{"compound": "Cu2B4O7", "space_group": "I41cd", "method": "r2SCAN+U", "theoretical density [g/cc]": 3.90, "decomposition energy ΔE_d (compound minus competing phases) [meV per atom]": 69}
{"compound": "Ca5In2Te6", "space_group": "R-3m", "method": "r2SCAN", "theoretical density [g/cc]": 4.70, "decomposition energy ΔE_d (compound minus competing phases) [meV per atom]": 23, "cohesive energy of the solid [eV atom⁻¹]": 3.75}
{"compound": "LaVO4", "space_group": "P21/c", "method": "r2SCAN", "theoretical density [g/cc]": 5.05, "decomposition energy ΔE_d (compound minus competing phases) [meV per atom]": 10, "cohesive energy of the solid [eV atom⁻¹]": 6.59}
{"compound": "InHf3Se6", "space_group": "P-31m", "method": "r2SCAN+rVV10", "theoretical density [g/cc]": 6.53, "decomposition energy ΔE_d (compound minus competing phases) [meV per atom]": 58, "cohesive energy of the solid [eV atom⁻¹]": 5.23, "DOS at E_F [per eV per atom]": 0.30}
{"compound": "NaMoSeS", "space_group": "P-1", "method": "r2SCAN", "theoretical density [g/cc]": 5.10, "decomposition energy ΔE_d (compound minus competing phases) [meV per atom]": 32, "cohesive energy of the solid [eV atom⁻¹]": 4.02}
{"compound": "ordered Ta1.5Nb1.5Pb", "space_group": "P4mm", "method": "r2SCAN", "theoretical density [g/cc]": 12.13, "decomposition energy ΔE_d (compound minus competing phases) [meV per atom]": 115, "cohesive energy of the solid [eV atom⁻¹]": 5.99, "DOS at E_F [per eV per atom]": 0.88}
{"compound": "KSr2YPtZn3", "space_group": "P3m1", "method": "r2SCAN", "theoretical density [g/cc]": 4.34, "decomposition energy ΔE_d (compound minus competing phases) [meV per atom]": 33, "cohesive energy of the solid [eV atom⁻¹]": 2.80, "DOS at E_F [per eV per atom]": 0.70}
{"compound": "Na5InC12(BH4)2", "space_group": "P3m1", "method": "r2SCAN+rVV10", "theoretical density [g/cc]": 2.16, "decomposition energy ΔE_d (compound minus competing phases) [meV per atom]": 43, "cohesive energy of the solid [eV atom⁻¹]": 4.88, "DOS at E_F [per eV per atom]": 0.17}
{"compound": "Mn5In2N5", "space_group": "I4/mmm", "method": "r2SCAN", "theoretical density [g/cc]": 6.41, "decomposition energy ΔE_d (compound minus competing phases) [meV per atom]": 71, "cohesive energy of the solid [eV atom⁻¹]": 4.16, "DOS at E_F [per eV per atom]": 0.34}
{"compound": "NiCoCrNbO6", "space_group": "Pna2_1", "method": "r2SCAN+rVV10", "theoretical density [g/cc]": 5.61, "decomposition energy ΔE_d (compound minus competing phases) [meV per atom]": 53, "cohesive energy of the solid [eV atom⁻¹]": 5.87}
{"compound": "HfTi2O6", "space_group": "Fddd", "method": "r2SCAN", "theoretical density [g/cc]": 5.57, "decomposition energy ΔE_d (compound minus competing phases) [meV per atom]": 36, "cohesive energy of the solid [eV atom⁻¹]": 7.09}
{"compound": "NiPt2Te3", "space_group": "C2/m", "method": "r2SCAN", "theoretical density [g/cc]": 10.17, "cohesive energy of the solid [eV atom⁻¹]": 4.09, "DOS at E_F [per eV per atom]": 0.455}
{"compound": "ordered SrHf0.25Ti0.75O3", "space_group": "P4/mnc", "method": "HSE06", "theoretical density [g/cc]": 5.84, "decomposition energy ΔE_d (compound minus competing phases) [meV per atom]": 18}
{"compound": "TlMg7RhSn15O40", "space_group": "Pm", "method": "r2SCAN", "theoretical density [g/cc]": 5.73, "decomposition energy ΔE_d (compound minus competing phases) [meV per atom]": 84, "cohesive energy of the solid [eV atom⁻¹]": 4.80}
{"compound": "CaPd2O5", "space_group": "Pbam", "method": "r2SCAN", "theoretical density [g/cc]": 6.03, "decomposition energy ΔE_d (compound minus competing phases) [meV per atom]": 75, "cohesive energy of the solid [eV atom⁻¹]": 4.23}
{"compound": "antifluorite Mg2Sn", "space_group": "Fm-3m", "method": "r2SCAN+rVV10", "theoretical density [g/cc]": 3.64, "decomposition energy ΔE_d (compound minus competing phases) [meV per atom]": -55, "cohesive energy of the solid [eV atom⁻¹]": 2.61, "measured": "density 3.53 g/cm³ (298 K)"}